Task: estimate the r2SCAN result for galena (lead sulphide) ([110] axis strained uniaxially by +1%).
Answer: energy difference ΔE with respect to the unstrained lattice 0.532 meV atom⁻¹ and σ_uniaxial (tensile > 0) 0.643 GPa

Task: estimate the r2SCAN+D3(BJ) result for Mo1 S2 Se6 W3 (P3m1, no. 156) (+1.5% equibiaxial strain in (0001), other strain components zero).
Answer: energy difference ΔE with respect to the unstrained lattice 7.000 meV atom⁻¹ and direction-averaged in-plane stress σip (positive for tension) 3.661 GPa

Q: What does HSE06 give for Cu2 Sc3 Zr1 (P4/mmm, no. 123) ((001)-plane biaxial strain: +2.4%) (remark: doubtful)?
A: The energy difference ΔE with respect to the unstrained lattice is 10.31 meV atom⁻¹.

Task: estimate the vdW-DF2 result for Ga1 In2 P3 (I-4m2, no. 119) ((001)-plane biaxial strain: -1.5%).
Answer: energy difference ΔE with respect to the unstrained lattice 3.112 meV atom⁻¹ and direction-averaged in-plane stress σip (positive for tension) -1.270 GPa

Task: estimate the PBEsol result for wurtzite SiGe (P6_3mc, no. 186) ((0001)-plane biaxial strain: +1.2%).
Answer: energy difference ΔE with respect to the unstrained lattice 3.741 meV atom⁻¹ and direction-averaged in-plane stress σip (positive for tension) 2.317 GPa

Task: estimate the MACE-MPA-0+D3(BJ) (machine-learned potential) result for Ba3NiO4 (R-3c) (-1.2% uniaxial strain along [11-20]).
Answer: energy difference ΔE with respect to the unstrained lattice 0.866 meV atom⁻¹ and σ_uniaxial (tensile > 0) -1.259 GPa

Task: estimate the r2SCAN result for Na2 S2 Se2 Si1 Zn1 (Fmm2, no. 42) (+2.4% equibiaxial strain in (010), other strain components zero).
Answer: energy difference ΔE with respect to the unstrained lattice 8.572 meV atom⁻¹ and direction-averaged in-plane stress σip (positive for tension) 2.226 GPa

Q: What does r2SCAN give for Au1 Ga1 Hf1 (F-43m, no. 216) (+3% equibiaxial strain in (001), other strain components zero)?
A: The energy difference ΔE with respect to the unstrained lattice is 30.79 meV atom⁻¹ and the direction-averaged in-plane stress σip (positive for tension) is 7.767 GPa.

Q: What does PBEsol+D3(BJ) give for Cs3 F1 H2 (Immm, no. 71) ((001)-plane biaxial strain: -0.75%)?
A: The energy difference ΔE with respect to the unstrained lattice is 0.317 meV atom⁻¹ and the direction-averaged in-plane stress σip (positive for tension) is -0.262 GPa.

Q: What does PET-OMat-S+D3(BJ) (machine-learned potential) give for S (P3221) (+1.2% shear strain between [1-100] and [11-20])?
A: The energy difference ΔE with respect to the unstrained lattice is 0.057 meV atom⁻¹ and the shear stress τ is 0.090 GPa.

Q: What does MS0 give for Al1 In1 Sb2 (P-4m2, no. 115) (+1.6% equibiaxial strain in (001), other strain components zero)?
A: The energy difference ΔE with respect to the unstrained lattice is 5.211 meV atom⁻¹ and the direction-averaged in-plane stress σip (positive for tension) is 1.597 GPa.

Task: estimate the GAM result for Pb4SnS4Se (R-3m) (-2% biaxial strain in the (0001) plane).
Answer: energy difference ΔE with respect to the unstrained lattice 6.000 meV atom⁻¹ and direction-averaged in-plane stress σip (positive for tension) -1.631 GPa

Task: estimate the Stillinger-Weber (force field) result for 15R-ZnS (R3m) (+0.8% biaxial strain in the (0001) plane).
Answer: energy difference ΔE with respect to the unstrained lattice 0.707 meV atom⁻¹ and direction-averaged in-plane stress σip (positive for tension) 0.724 GPa

Task: estimate the MACE-MPA-0 (machine-learned potential) result for hexagonal gadolinium(III) oxide ([1-100], [0001] shear strain component = +1.12%).
Answer: energy difference ΔE with respect to the unstrained lattice 0.355 meV atom⁻¹ and shear stress τ 0.708 GPa

Q: What does GFN1-xTB (tight binding) give for C1 Ge2 Si5 (I-42m, no. 121) ([110], [001] shear strain component = +1.5%)?
A: The energy difference ΔE with respect to the unstrained lattice is 0.892 meV atom⁻¹ and the shear stress τ is 0.993 GPa.

Q: What does r2SCAN give for O1 Po1 Sr2 (P4/nmm, no. 129) ([001], [110] shear strain component = +1.5%)?
A: The energy difference ΔE with respect to the unstrained lattice is 0.310 meV atom⁻¹ and the shear stress τ is 0.235 GPa.

Q: What does LDA give for wurtzite magnesium telluride (+3% equibiaxial strain in (0001), other strain components zero)?
A: The energy difference ΔE with respect to the unstrained lattice is 15.77 meV atom⁻¹ and the direction-averaged in-plane stress σip (positive for tension) is 2.396 GPa.

Task: estimate the PBEsol result for Ba1 Lu4 O8 Pb1 (Amm2, no. 38) ((001)-plane biaxial strain: +3%).
Answer: energy difference ΔE with respect to the unstrained lattice 16.80 meV atom⁻¹ and direction-averaged in-plane stress σip (positive for tension) 5.983 GPa

Task: estimate the N12 result for cadmium carbodiimide (R-3m, no. 166) ([0001], [11-20] shear strain component = +4.5%).
Answer: energy difference ΔE with respect to the unstrained lattice 1.427 meV atom⁻¹ and shear stress τ 0.760 GPa

Task: estimate the r2SCAN result for Li4CuNBrCl (Imm2) (-1% biaxial strain in the (010) plane).
Answer: energy difference ΔE with respect to the unstrained lattice 1.217 meV atom⁻¹ and direction-averaged in-plane stress σip (positive for tension) -1.214 GPa

Q: What does MACE-MPA-0 (machine-learned potential) give for Mg2 O6 Sc1 Ta1 (R3, no. 146) ((0001)-plane biaxial strain: +0.75%)?
A: The energy difference ΔE with respect to the unstrained lattice is 1.272 meV atom⁻¹ and the direction-averaged in-plane stress σip (positive for tension) is 2.379 GPa.

Q: What does PBEsol give for InAl2NAs2 (I-4m2) (+3% biaxial strain in the (001) plane)?
A: The energy difference ΔE with respect to the unstrained lattice is 13.18 meV atom⁻¹ and the direction-averaged in-plane stress σip (positive for tension) is 3.733 GPa.

Task: estimate the HSE06+D3(BJ) result for S1 Se1 Sn2 Te2 (P3m1, no. 156) ((0001)-plane biaxial strain: +1%).
Answer: energy difference ΔE with respect to the unstrained lattice 1.649 meV atom⁻¹ and direction-averaged in-plane stress σip (positive for tension) 1.030 GPa

Task: estimate the GFN1-xTB (tight binding) result for β-elemental tin (I4_1/amd, no. 141) ((100)-plane biaxial strain: +0.8%) (remark: doubtful).
Answer: energy difference ΔE with respect to the unstrained lattice -112.5 meV atom⁻¹ and direction-averaged in-plane stress σip (positive for tension) -8.511 GPa

Q: What does PBEsol give for Ba1 Ca1 Sr2 Te4 (P2/m, no. 10) (+1% equibiaxial strain in (100), other strain components zero)?
A: The energy difference ΔE with respect to the unstrained lattice is 1.797 meV atom⁻¹ and the direction-averaged in-plane stress σip (positive for tension) is 0.776 GPa.

Q: What does PET-OMAD-S (machine-learned potential) give for Al3 As2 In1 Sb2 (R3m, no. 160) ((0001)-plane biaxial strain: -1.5%)?
A: The energy difference ΔE with respect to the unstrained lattice is 4.474 meV atom⁻¹ and the direction-averaged in-plane stress σip (positive for tension) is -1.782 GPa.

Task: estimate the PBEsol result for Cd3 Mg3 Se2 Te4 (P3m1, no. 156) ((0001)-plane biaxial strain: +1%).
Answer: energy difference ΔE with respect to the unstrained lattice 1.331 meV atom⁻¹ and direction-averaged in-plane stress σip (positive for tension) 0.676 GPa

Task: estimate the PBEsol result for Al4 As2 In1 P3 (Imm2, no. 44) (-3.6% equibiaxial strain in (001), other strain components zero).
Answer: energy difference ΔE with respect to the unstrained lattice 33.51 meV atom⁻¹ and direction-averaged in-plane stress σip (positive for tension) -7.209 GPa

Task: estimate the PET-OMat-S (machine-learned potential) result for Be1 C1 N2 (I-4m2, no. 119) ([001] axis strained uniaxially by +1%).
Answer: energy difference ΔE with respect to the unstrained lattice 1.062 meV atom⁻¹ and σ_uniaxial (tensile > 0) 3.738 GPa

Q: What does r2SCAN give for scheelite lanthanum orthoniobate ((001)-plane biaxial strain: +0.8%)?
A: The energy difference ΔE with respect to the unstrained lattice is 1.403 meV atom⁻¹ and the direction-averaged in-plane stress σip (positive for tension) is 1.953 GPa.

Task: estimate the LDA result for Cd1 Hg5 Te6 (P3m1, no. 156) ([0001] axis strained uniaxially by -1.6%).
Answer: energy difference ΔE with respect to the unstrained lattice 1.384 meV atom⁻¹ and σ_uniaxial (tensile > 0) -0.830 GPa

Task: estimate the rev-vdW-DF2 result for indium(II) sulfide (R-3m, no. 166) ((0001)-plane biaxial strain: -2%).
Answer: energy difference ΔE with respect to the unstrained lattice 6.199 meV atom⁻¹ and direction-averaged in-plane stress σip (positive for tension) -1.859 GPa